Calculations on UAu₂Al₂ (Cmme, #67) with HSE06 (remark: not the ground state) yield an average DOS within approximately ±0.4 eV of the Fermi level of 0.496 states/eV per atom, a spin polarization near the Fermi level of 17.81 % and a largest single-site spin moment (m_max) of 2.730 μ_B.
Calculations on a V_Mo (q = 0) center (next to 3 Se and 3 Te) in TaMoSe₂Te₂ (P3m1, #156) (supercell of 36 atoms) with rVV10 yield an average DOS within approximately ±0.4 eV of the Fermi level of 0.701 states/eV per atom and a spin polarization near the Fermi level of -0.60 %.
With HSE06, we obtain for Hf substituting for Ta (next to 4 Mo and 4 W) in Ta4W3Mo (Pmmm) (1 in 16) an average DOS within approximately ±0.4 eV of the Fermi level of 0.697 states/eV per atom.
Calculations on Hf₃IrAu₂Al₃ (P31m, #157) with r2SCAN+SOC yield an average DOS within approximately ±0.4 eV of the Fermi level of 0.461 states/eV per atom.
With r2SCAN, we obtain for Pb substituting for Ir in Mo3Ir (Pm-3n) (6.25% Pb) an average DOS within approximately ±0.4 eV of the Fermi level of 1.046 states/eV per atom.
With PBEsol, we obtain for ordered Ir₃In₀.₅Al₀.₅ (P4/mmm, #123) an average DOS within approximately ±0.4 eV of the Fermi level of 0.954 states/eV per atom.
With r2SCAN, we obtain for a N_C (q = 0) center (next to 6 Hf) in ordered Hf₁.₅Ti₀.₅CN (P4/mmm, #123) (supercell of 32 atoms) an average DOS within approximately ±0.4 eV of the Fermi level of 0.297 states/eV per atom.
Calculations on W substituting for Mo (site 3 of 4) in TaMo3 (P-1) (1 in 24) with SG4 yield an average DOS within approximately ±0.4 eV of the Fermi level of 0.493 states/eV per atom.
Calculations on Ta substituting for Nb (6-fold site) in Nb2W2S7Te (Cm) (1 in 8) with GFN1-xTB (tight binding) yield an average DOS within approximately ±0.4 eV of the Fermi level of 0.771 states/eV per atom.
Calculations on Y₄Ru₃Rh (P4/mmm, #123) with r2SCAN yield an average DOS within approximately ±0.4 eV of the Fermi level of 0.627 states/eV per atom.
With MGGAC, we obtain for a Cᵢ (q = 0) center in W₂MoCrN₄ (P-6m2, #187) (supercell of 32 atoms) an average DOS within approximately ±0.4 eV of the Fermi level of 0.507 states/eV per atom.
Calculations on a Heᵢ (q = 0) center in Ba₂CuZn₃Sn₄ (P-4m2, #115) (supercell of 30 atoms) with r2SCAN yield an average DOS within approximately ±0.4 eV of the Fermi level of 0.302 states/eV per atom.
With PBEsol, we obtain for a V_Br (q = 0) center (site 2 of 4) in a sheet of triniobium octabromide (Nb₃Br₈) (supercell of 33 atoms) an average DOS within approximately ±0.4 eV of the Fermi level of 0.346 states/eV per atom.
Calculations on a Nb_Mo (q = 0) center in Nb₄MoCN₄ (P3m1, #156) (supercell of 40 atoms) with HSE06 yield an average DOS within approximately ±0.4 eV of the Fermi level of 0.146 states/eV per atom.
Calculations on vanadium incorporated on the Mo sublattice (6-fold site) in T1-pentamolybdenum trisilicide (x_V = 5%) with PBEsol yield an average DOS within approximately ±0.4 eV of the Fermi level of 0.644 states/eV per atom.
With PBEsol, we obtain for Li₂CdGe (Fm-3m, #225) an average DOS within approximately ±0.4 eV of the Fermi level of 0.271 states/eV per atom.
Calculations on a Ge_O center (3-fold site) in CaCu₂O₃ (Pmmn, #59) (1 of 24 replaced) with LDA yield an average DOS within approximately ±0.4 eV of the Fermi level of 0.267 states/eV per atom.
Calculations on Ir₄NbSn₇ (Amm2, #38) (middle impurity pair) with optB88-vdW yield an average DOS within approximately ±0.4 eV of the Fermi level of 0.401 states/eV per atom.
Calculations on an Au_Cu center (site 1 of 2) in Ag₃Cu₄ (R3, #146) (1 of 16 replaced) with HSE06 yield an average DOS within approximately ±0.4 eV of the Fermi level of 0.230 states/eV per atom.
Calculations on CaRh₃GaGe (P-6m2, #187) with HSEsol yield an average DOS within approximately ±0.4 eV of the Fermi level of 0.337 states/eV per atom.
With r2SCAN, we obtain for a Mn_Cr center in cubic Laves phase TaCr₂ (1 of 16 replaced) an average DOS within approximately ±0.4 eV of the Fermi level of 1.021 states/eV per atom.
Calculations on an In_Mg center in CaMg₂Ir (Cmcm, #63) (1 of 16 replaced) with r2SCAN+SOC yield an average DOS within approximately ±0.4 eV of the Fermi level of 0.441 states/eV per atom.
With HLE17, we obtain for a V_Se (q = 0) center (next to 1 Hf and 2 Ta) in Hf₃TaS₂Se₆ (P2/m, #10) (supercell of 36 atoms) an average DOS within approximately ±0.4 eV of the Fermi level of 0.273 states/eV per atom.
Calculations on Co₆PdNi (P3m1, #156) with PBEsol yield an average DOS within approximately ±0.4 eV of the Fermi level of 1.012 states/eV per atom, a spin polarization near the Fermi level of -57.83 % and a largest single-site spin moment (m_max) of 1.798 μ_B.
With SOGGA11, we obtain for a Mg_Ti center in TiPt₇ (C2/m, #12) (1 of 4 replaced) an average DOS within approximately ±0.4 eV of the Fermi level of 0.824 states/eV per atom.
With HSE06, we obtain for a Li_Cu center in T′-lanthanum cuprate (I4/mmm, #139) (1 of 5 replaced) an average DOS within approximately ±0.4 eV of the Fermi level of 0.083 states/eV per atom.
With HISS, we obtain for a Bᵢ (q = 0) center in YSc₂GaN (P4/mmm, #123) (supercell of 30 atoms) an average DOS within approximately ±0.4 eV of the Fermi level of 0.321 states/eV per atom.
With LDA, we obtain for a C_N center (site 3 of 3) in AlB₃N₃As (Pm, #6) (1 of 12 replaced) an average DOS within approximately ±0.4 eV of the Fermi level of 0.107 states/eV per atom.
Measurements on Co2MnGa (Fm-3m) find an ordered moment of 3 μB (L21, for Mn). Calculations on Heusler Co₂MnGa with r2SCAN yield an average DOS within approximately ±0.4 eV of the Fermi level of 0.793 states/eV per atom, a spin polarization near the Fermi level of 8.60 % and a largest single-site spin moment (m_max) of 3.007 μ_B.
With HSE06+D3(BJ), we obtain for MoVS₃Te (P-6m2, #187) an average DOS within approximately ±0.4 eV of the Fermi level of 0.140 states/eV per atom, a spin polarization near the Fermi level of 31.40 % and a largest single-site spin moment (m_max) of 1.206 μ_B.
With OFR2, we obtain for CoPd₃Se₆ (R-3, #148) an average DOS within approximately ±0.4 eV of the Fermi level of 0.530 states/eV per atom.
Calculations on Ti₂Nb₆GaB₇ (Fmm2, #42) (middle impurity pair) with PBEsol yield an average DOS within approximately ±0.4 eV of the Fermi level of 0.311 states/eV per atom and an E(pair) − E(isolated defects) of -0.262 eV.